At the MACE-MPA-0 (machine-learned potential) level, TiHf2NbO8 [P2, No. 3] shows a formation energy of -3.30 eV per atom.